Simulation summary

Al on the Hf sublattice at the 180° domain boundary on (010) in polar orthorhombic HfO2 (Pca2_1, No. 29), tetragonal mode preserved across the wall, polar layers in registry, charge state -1, defect at (0, 0, 0) in the nonpolar parent cell, one defect per 53 Å² of wall by r2SCAN+rVV10 (remark: not checked against measurements; the wall slides freely from some places; uncorrected for its images' field, which can attract the wall) → defect binding energy at the domain wall, where positive values favor binding 0.295 eV
single Rh adatom at an A-type step on Rh(111) with Ag in every other edge site by transition-state theory on PBEsol (remark: the same calculation in r2SCAN+rVV10 missed its lab check on barriers; the adatom is metastable, as it's lower once it enters or rearranges the surface; the added element's arrangement is assumed; the prefactor is assumed, and may be tenfold off) → exchange rate per path for step descent at 25 °C 730000 s⁻¹, exchange rate per path for step descent at 100 °C 1.5e+07 s⁻¹, exchange rate per path for step descent at 250 °C 4.7e+08 s⁻¹, exchange rate per path for step descent at 400 °C 3.2e+09 s⁻¹